DFT results

Crystal  Space group  Case  Method  Result
Sr2Bi2MgTi3O12  C2  -  DFT-r2SCAN  formation energy from the elements -2.84 eV atom⁻¹
GaN3  C2/c  -  DFT-r2SCAN  calculated Kane energy parameter of the lowest vertical band-to-band transition 2.91 eV
Bi2CoFeO6(0001)  R3, No. 146  -  DFT-r2SCAN  surface energy σ 1.11 J/m2
Cd5Se4S  P3m1  -  strained cells' stresses (r²SCAN+rVV10)  P-wave modulus (AMSET input) 74 GPa
Li2Sc2HfC2O2  R-3m  -  DFT-r2SCAN  magnetic moment per atom 0.00 Bohr magnetons per atom
Li4RhH4  I4/m, No. 87  spin-orbit: if heavy  DFT-r2SCAN  logarithmically averaged phonon energy ħω_log 42.7 meV; r2SCAN λ⟨ω²⟩ with spin-orbit correction where applied 2012 meV²
Mg3InN  Pm-3m  -  r²SCAN, with independent particles  extinction coefficient k of the film at 193 nm 1.92; film refractive index at 193 nm 0.82
Ti2N2BrF  P4mm, No. 99  -  r²SCAN+rVV10  average volume per atom 17.7 Å^3/atom